noncrystalline SiO2 surface with 4.1 OH per 100 Å², etch step (*O)3SiF + FNO(g) → (*O)2SiF2 + *ONO (FNO breaking the Si-O back bond), at the Si atom initially bonded to one F (1.58 Å) and three O (1.60, 1.61, 1.63 Å), 1.60 Å bond cleaved, 1.45 nm² surface cell
functional: r2SCAN+rVV10
remark: one patch of a glass that a learned potential made; one site of one small amorphous model; the reference surface relaxed to a lower form; the surface is metastable, as it has a lower form; charges from the smooth valence density
Bader charge summed over all atoms from the incoming gas in the adsorbed-product configuration: -0.50 e

AlN(10-10), with one F on each top Al and one H on each top N, etch step *NH + HBr(g) → Br (on 1 Al) + *NH-H (HBr splitting its H-Br bond), 0.93 nm² cell
functional: r2SCAN+rVV10
remark: charges from the smooth valence density
overall Bader (AIM) charge on the atoms of gas-phase origin at the TS geometry: -0.21 e
Bader charge summed over all atoms from the incoming gas in the adsorbed-product configuration: -0.26 e

β-Si3N4(0001) surface with 6.0 NH2 groups and 6.0 NH groups per nm², etch step (*N)2HfF2 + H2O(g) → (*N)HfF2(OH) + *NH (H2O breaking the Hf-N back bond; once the site has reacted with 1 HF; Hf in place of the reacting Si atom; the site also has a dative bond to *NH; the site also has a dative bond to *NH2), A_cell = 1.50 nm²
functional: r2SCAN+rVV10
remark: charges from the smooth valence density
Bader charge summed over all atoms from the incoming gas in the adsorbed-product configuration: -0.19 e

clean (110) surface of InP, reaction PH2C(CH3)3(g) → PHC(CH3)3* + H* (dissociative adsorption; PHC(CH3)3 goes to the In atom and H to the P atom) at two bonded surface atoms (bare In and bare P), A_cell = 1.47 nm²
functional: r2SCAN+rVV10
remark: charges from the smooth valence density
total Bader charge of the atoms that came from the gas (at the transition state): -0.10 e
total Bader charge of the atoms that came from the gas (with the products adsorbed): -0.68 e

pristine monoclinic ZrO2(001), etch step HCl(g) → Cl (on 2 Zr) + H (on 1 O) (HCl splitting its H-Cl bond, starting over Zr and O), A_cell = 1.07 nm²
functional: r2SCAN+rVV10
remark: the surface is metastable, as it has a lower form; charges from the smooth valence density
Bader charge summed over all atoms from the incoming gas in the adsorbed-product configuration: -0.05 e